DFT results

| compound | space group | case | method | remark | result |
|---|---|---|---|---|---|
| TaTl$_2$FrO$_4$ | I$\bar{4}$2m | - | hybrid DFT (HSE06) | - | computed smallest direct gap 2.865 eV |
| Zn$_2$BaCs$_2$Se$_3$S | Cm | - | DFT (r2SCAN) | without LO-TO splitting | highest zone-center phonon frequency 264 cm⁻¹ |
| Ga4Se2TeS3 | P1 | - | DFT (PBEsol) | doubtful | mean electronic relative permittivity 7.976; long-wavelength refractive index (mean over directions) 2.824 |
| Ca$_3$SeTe$_2$ | Immm | - | DFT (PBEsol) | - | transverse speed of sound in a polycrystal 2.548 km/s; elastic Debye temperature 273.1 K |
| W$_3$TaSe$_7$Te | P3m1 | - | rVV10 | - | lowest optical phonon at the zone centre (negative if imaginary) 13.57 cm⁻¹ |
| NaMoCl6 | R-3 | +3% uniaxial strain along [0001] | OFR2 | - | net magnetic moment 0.1 μB per atom |
| Li2HgSnSeTe3 | Cm | +0.8% uniaxial strain along [010] | PET-OMat-S (machine-learned potential) | - | energy relative to the unstrained cell 0.240 meV/atom; uniaxial stress, positive in tension 0.292 GPa |
| CuNb$_8$ | I4/mmm | - | DFT (r2SCAN) | - | lowest optical phonon at the zone centre (negative if imaginary) 112.0 cm⁻¹ |